[r2SCAN molecular dynamics] amorphous Si3N4 with NH2 and NH (rearranged configuration), one impact of a neutral 25 eV Cl atom, normal impact, in-plane distance from the aim point 1.12 Å for N (depth 4.2 Å) and 0.41 Å for Si (depth 5.2 Å), sample at 0 K, depths referenced to the topmost host atom, negative outward (remark: one trajectory, not a mean; a learned potential made the glass): slab kinetic energy at 0.8 fs = 0.00 eV, slab kinetic energy at 6.1 fs = 0.02 eV, slab kinetic energy at 11.4 fs = 0.04 eV, slab kinetic energy at 16.8 fs = 0.06 eV, slab kinetic energy at 22.1 fs = 0.17 eV, slab kinetic energy at 27.5 fs = 0.32 eV
[r2SCAN molecular dynamics] Cu(111) without adsorbates, one impact of a neutral 25 eV O atom, incidence along the surface normal, impact parameters of 0.71 Å and 1.90 Å with respect to two first-layer Cu atoms, surface temperature 0 K, depth counted downward from the top host atom (remark: the total energy wasn't well conserved; one trajectory, not a mean): slab kinetic energy at 93 fs = 4.83 eV, slab kinetic energy at 514.3 fs = 3.54 eV
[r2SCAN molecular dynamics] Si(111) with one chemisorbed chlorine atom on every atop site, one impact of a neutral 25 eV Ar atom, 0° incidence (along the normal), aimed 0.1 Å from the top Si atom, passing an Cl 2.1 Å above the top at 0.10 Å and an Si at the top at 0.10 Å, slab temperature 0 K, depths from the uppermost host atom, positive into the slab (remark: one trajectory, not a mean): slab kinetic energy at 68.8 fs = 15.57 eV, slab kinetic energy at 97.2 fs = 9.44 eV, slab kinetic energy at 128.1 fs = 3.15 eV, slab kinetic energy at 170.1 fs = 3.29 eV, slab kinetic energy at 506.1 fs = 1.95 eV
[r2SCAN molecular dynamics] rearranged form of amorphous SiO2 with F, one impact of a neutral 5 eV Cl atom, incident along the normal, on a line that passes 0.56 Å from F 1.4 Å below the top and 0.92 Å from Si 2.3 Å below the top, slab at 0 K, depths below the host's highest atom, negative above it (remark: the total energy wasn't well conserved; one trajectory, not a mean; a learned potential made the glass): slab kinetic energy at 124.2 fs = 1.45 eV, slab kinetic energy at 166.2 fs = 1.54 eV, slab kinetic energy at 250.2 fs = 1.50 eV, slab kinetic energy at 280.2 fs = 1.56 eV, slab kinetic energy at 304.2 fs = 1.47 eV, slab kinetic energy at 352.2 fs = 1.28 eV